Calculated properties

| Crystal | Space group | Case | Method | Remark | Result |
|---|---|---|---|---|---|
| α-Al2O3 | R-3c | P on O's site, charge 0, spin 1/2, about C2 symmetry, nucleus: Al with 6 O at 1.86 to 1.97 Å, 4.71 Å from the atom with the most spin, mean of 2 alike | PBEsol on HSE06 geometries | - | quadrupole coupling constant CQ(²⁷Al) 1.86 MHz; net unpaired spin inside the atomic Voronoi polyhedron 0.006 electrons |
| wurtzite AlN | - | Al-site P (PAl), charge -1, spin 1/2, about Cs symmetry, nucleus: Al with 4 N at 1.82 to 1.91 Å, 3.5 Å from the atom with the most spin, mean of 2 alike | PBEsol on HSE06 geometries | this charge is never the stable one | quadrupole coupling constant CQ(²⁷Al) -6.38 MHz; net unpaired spin inside the atomic Voronoi polyhedron 0.004 electrons |
| sinoite (Si2N2O) | - | Si-site Al complexed with a N vacancy defect (AlSi–VN), charge +1, spin 1/2, about C1 symmetry, nucleus: Al with 1 O at 1.67 Å and 2 N at 1.78 Å, part of the defect, 3.67 Å from the atom with the most spin | PBEsol on HSE06 geometries | this charge is never the stable one; not fully relaxed | quadrupole coupling constant CQ(²⁷Al) 29.6 MHz; net unpaired spin inside the atomic Voronoi polyhedron 0.017 electrons |
| baddeleyite-type HfO2 | - | Hf-site Al complexed with O-site N (AlHf–NO), charge -1, spin 1/2, on the O site with 3 Hf at a mean 2.08 Å, about C1 symmetry, nucleus: Al with 5 O at 1.85 to 2.12 Å and 1 N at 1.99 Å, part of the defect, 1.99 Å from the atom with the most spin | PBEsol on HSE06 geometries | this charge is never the stable one | quadrupole coupling constant CQ(²⁷Al) 4.50 MHz; net unpaired spin inside the atomic Voronoi polyhedron -0.003 electrons |
| diamond cubic Si | Fd-3m, cubic | substitutional Al atom complexed with Fe at an interstitial site (Al_Si–Fe_i), charge 0, spin 3/2, about Cs symmetry, nucleus: Al with 4 Si at 2.38 to 2.49 Å and 1 Fe at 2.46 Å, part of the defect, 2.46 Å from the atom with the most spin | HSE06 | - | quadrupole coupling constant CQ(²⁷Al) -10.6 MHz; quadrupole asymmetry parameter 0.16; net unpaired spin inside the atomic Voronoi polyhedron 0.040 electrons; net s-electron spin within the atom's projector augmented-wave sphere -0.001 electrons; p-projected spin magnetization within the atom's PAW sphere 0.014 electrons; Nd↑ − Nd↓ in the atom's PAW sphere -0.002 electrons |